compound	symmetry	functional	result
Nb3Ir2Pd	P4/mmm	r²SCAN	imaginary part of the interband dielectric function at 0.5 eV 70; imaginary part of the interband dielectric function at 0.75 eV 38; imaginary part of the interband dielectric function at 1 eV 28; imaginary part of the interband dielectric function at 1.25 eV 28; imaginary part of the interband dielectric function at 1.5 eV 31; imaginary part of the interband dielectric function at 2 eV 25
Ta-Nb-Pd compound TaNb2Pd8	C2/m	r²SCAN	imaginary part of the interband dielectric function at 0.5 eV 73; imaginary part of the interband dielectric function at 0.75 eV 46; imaginary part of the interband dielectric function at 1 eV 37; imaginary part of the interband dielectric function at 1.25 eV 33; imaginary part of the interband dielectric function at 1.5 eV 28; imaginary part of the interband dielectric function at 2 eV 27
Co8Ge	I4/mmm	r²SCAN	imaginary part of the interband dielectric function at 3 eV 13; imaginary part of the interband dielectric function at 5 eV 5.2
La-Pd-In-Ga compound LaPd4In2Ga	R-3m	r²SCAN	imaginary part of the interband dielectric function at 3 eV 8.8; imaginary part of the interband dielectric function at 5 eV 5.6
Mg-Bi compound Mg8Bi	I4/mmm	r²SCAN	imaginary part of the interband dielectric function at 3 eV 5.8; imaginary part of the interband dielectric function at 5 eV 1.3
calcium nickel ruthenium silicide Ca2Ni3RuSi4	P-4m2	r²SCAN	imaginary part of the interband dielectric function at 3 eV 9.3; imaginary part of the interband dielectric function at 5 eV 7.4
Mg-Au-Ga compound Mg3Au3Ga8	Immm	r²SCAN	imaginary part of the interband dielectric function at 0.5 eV 59; imaginary part of the interband dielectric function at 0.75 eV 43; imaginary part of the interband dielectric function at 1 eV 52; imaginary part of the interband dielectric function at 1.25 eV 65; imaginary part of the interband dielectric function at 1.5 eV 55; imaginary part of the interband dielectric function at 2 eV 35
La-Au-In compound LaAuIn4	Cmcm	r²SCAN	imaginary part of the interband dielectric function at 0.5 eV 111; imaginary part of the interband dielectric function at 0.75 eV 74; imaginary part of the interband dielectric function at 1 eV 49; imaginary part of the interband dielectric function at 1.25 eV 35; imaginary part of the interband dielectric function at 1.5 eV 30; imaginary part of the interband dielectric function at 2 eV 24